First-principles data

Calculations on a platinum(110) [Fm$\bar{3}$m]/aluminum arsenide (110) [F$\bar{4}$3m] stack with r²SCAN+rVV10 yield a shortest interfacial contact distance of 2.31 Å and an interface dipole potential step ΔV of 0.84 eV.
Calculations on a TaNi$_2$(001) [I4/mmm]/strontium sulfide (100) [Fm$\bar{3}$m] stack with r²SCAN+rVV10 yield a shortest interfacial contact distance of 2.44 Å and an interface dipole potential step ΔV of 2.92 eV.
Calculations on a HoHg(110) [Pm$\bar{3}$m]/germanium monosulfide (001) [Pnma] stack with r²SCAN+rVV10 yield a shortest interfacial contact distance of 2.61 Å and an interface dipole potential step ΔV of -0.83 eV.
With r²SCAN+rVV10, we obtain for a TiAlN$_2$(001) [P4/mmm] [rock salt (100)]/copper(I) sulfide (101) [P4$_3$2$_1$2] stack a shortest interfacial contact distance of 2.30 Å and an interface dipole potential step ΔV of -2.07 eV.
With r²SCAN+rVV10, we obtain for a zirconium tritelluride (001) [P2$_1$/m]/copper cadmium tin sulfide (001) [I$\bar{4}$2m] stack a shortest interfacial contact distance of 2.78 Å and an interface dipole potential step ΔV of -0.17 eV.
Calculations on a nickel nitride (0001) [P6$_3$22]/SrNiF$_6$(11$\bar{2}$0) [R$\bar{3}$m] stack with r²SCAN+rVV10 yield a shortest interfacial contact distance of 1.87 Å and an interface dipole potential step ΔV of -2.16 eV.
With r²SCAN+rVV10, we obtain for an yttrium hexaboride (110) [Pm$\bar{3}$m]/silver chloride (100) [Fm$\bar{3}$m] stack a shortest interfacial contact distance of 2.22 Å and an interface dipole potential step ΔV of -1.17 eV.
With r²SCAN+rVV10, we obtain for a tantalum hemicarbide (01$\bar{1}$1) [P$\bar{3}$m1]/tin dioxide (101) [P4$_2$/mnm] stack a shortest interfacial contact distance of 2.00 Å and an interface dipole potential step ΔV of -1.06 eV.
With r²SCAN+rVV10, we obtain for P-6m2 WN(0001) on Pnma SrV2O6(001) a shortest interfacial contact distance of 1.83 Å and an interface dipole potential step ΔV of 0.80 eV.
With r²SCAN+rVV10, we obtain for an iron monoboride (001) [Pnma]/silver indium sulfide (103) [I$\bar{4}$2d] stack a shortest interfacial contact distance of 1.91 Å.
Calculations on P4/mmm FePt(100) on C2/m Sc2Si2O7(110) with r²SCAN+rVV10 yield a shortest interfacial contact distance of 1.97 Å and an interface dipole potential step ΔV of 0.41 eV.
Calculations on a ZrPtGe(100) [Pnma]/hafnium oxide (001) [P4$_2$/nmc] stack with r²SCAN+rVV10 yield a shortest interfacial contact distance of 2.12 Å and an interface dipole potential step ΔV of -0.38 eV.
Calculations on a HgIn(10$\bar{1}$4) [R$\bar{3}$m]/yttrium indium oxide (11$\bar{2}$0) [P6$_3$cm] stack with r²SCAN+rVV10 yield a shortest interfacial contact distance of 2.17 Å and an interface dipole potential step ΔV of 0.66 eV.
With r²SCAN+rVV10, we obtain for a hafnium monosilicide (001) [Pnma]/ceria(111) [Fm$\bar{3}$m] stack a shortest interfacial contact distance of 1.73 Å and an interface dipole potential step ΔV of -0.70 eV.
Calculations on a TmTl(111) [Pm$\bar{3}$m]/indium monoselenide (0001) [R3m] stack with r²SCAN+rVV10 yield a shortest interfacial contact distance of 2.69 Å and an interface dipole potential step ΔV of -2.04 eV.
Calculations on a Cu$_3$Sn(001) [Pmmn]/lanthanum fluorosulfide (001) [P4/nmm] stack with r²SCAN+rVV10 yield a shortest interfacial contact distance of 2.37 Å and an interface dipole potential step ΔV of -0.05 eV.